First-principles data

## BaNiO3 (barium nickelate) (space group #186), Ni-site vanadium, 1 in 6
PBEsol results
net magnetic moment of the simulation cell (spin only): 1 μ_B
max. atomic spin moment m_s: 0.577 μ_B

## MnO2 (space group Fd-3m), Cr substituting for Mn, 1 in 8
r²SCAN+rVV10 results
remark: not the ground state
net magnetic moment of the simulation cell (spin only): 23 μ_B
max. atomic spin moment m_s: 2.702 μ_B

## AcCs2S4Y (space group #10), S-site Br (next to 2 Ac and 1 Y), 1 in 16
HSE06 results
remark: doubtful
net magnetic moment of the simulation cell (spin only): 0.000 μ_B
max. atomic spin moment m_s: 0.000 μ_B

## Br2FKSn (space group #11), neutral vacancy on the Br sublattice (5-fold site), 30-atom cell
rVV10 results
net magnetic moment of the simulation cell (spin only): 1 μ_B
max. atomic spin moment m_s: 0.068 μ_B